Calculated properties

Calculations on the reaction Nb(O)H(g) + e⁻ → NbH⁻(g) + O(g) with CCSD(T)//ωB97X-D3(BJ) (remark: not checked against measurements; some of this molecule's thresholds have a large triples correction; a ground state's spin is unsure) yield a thermochemical threshold at 0 K of 6.92 eV.
Calculations on the mean spectrum of 8 random O atoms in amorphous indium gallium zinc oxide with an atomic ratio of In:Ga:Zn = 1:1:4 (pristine, quenched model 3, 1 eV broadening, energies calibrated against the measured ZnO peak) with LAK with a full core hole on r2SCAN geometries (remark: such values missed their lab check; a learned potential made the glass) yield a photon energy at which the O K-edge absorption cross section first reaches 0.25 Mb of 532.24 eV, an O K-edge XAS centroid (528–548 eV) of 538.60 eV and an O K-edge absorption peak energy (single peak) of 536.7 eV.
Calculations on the V_Ga defect in gallium nitride (charge -2, spin 1/2, about Cs symmetry, nucleus: Ga with 4 N at 1.94 to 1.96 Å, 4.74 Å from the atom with the most spin, mean of 2 alike) with DFT-HSE06 (remark: the isotropic part lacks core polarization) yield a gallium-69 contact hyperfine constant of 4.29 MHz and an anisotropic part (A∥ − a_iso)/2 of the ⁶⁹Ga hyperfine interaction of 1.88 MHz.
With LAK on r2SCAN geometries, we obtain for a Ga atom (bonded to 4 O; 2.03 Å from the defect) at an O vacancy holding one H (charge +1; as H on metal; the missing O was bonded to 1 In and 2 Ga; nearest metals Ga at 1.5 Å, Ga at 2.0 Å, In at 2.5 Å, In at 3.2 Å and Ga at 3.6 Å) in amorphous InGaZnO₄ generated with a cooling rate of 3 K/ps (remark: such values missed their lab check; a learned potential made the glass; includes a lasting rearrangement of the glass) a ⁷¹Ga quadrupolar coupling constant C_Q of 18.0 MHz.
With harmonic transition-state theory on optB88-vdW//rev-vdW-DF2, we obtain for the reaction Ru(cyclo[C(CH(CH3)2)CHCHC(CH2)CHCH])* → Ru* + cyclo[C(CH(CH3)2)CHCHC(CH2)CHCH]* on Ru(0001) (remark: the same calculation in rev-vdW-DF2 missed its lab check on barriers) a base-10 logarithm of the forward reaction rate constant in s⁻¹ at 200 °C of 9.4, a base-10 logarithm of the forward reaction rate constant in s⁻¹ at 300 °C of 10.0, a base-10 logarithm of the forward reaction rate constant in s⁻¹ at 400 °C of 10.4 and a log10 of the reverse reaction rate per site in s⁻¹ at unit coverages and 300 °C of 7.0.
Calculations on the Σ17(530)[001] symmetric tilt grain boundary of fcc gold with RPBE (remark: not checked against measurements) yield a work of separation of the interface of 1.06 J/m².
With PBE0-D3(BJ)//ωB97X-D3(BJ), we obtain for the gas-phase ion-pair formation e⁻ + Si(NH2)(OMe) → Si(OMe)⁺ + NH2⁻ + e⁻ (remark: not checked against measurements) a thermochemical threshold at 0 K of 10.13 eV.
With RPBE//rev-vdW-DF2, we obtain for W–CO bond cleavage in adsorbed W(CO), giving W* + CO*, on W(110) (remark: the top lies below the separated reactants or products) an energy barrier for the surface reaction from the adsorbed initial state of 0.07 eV.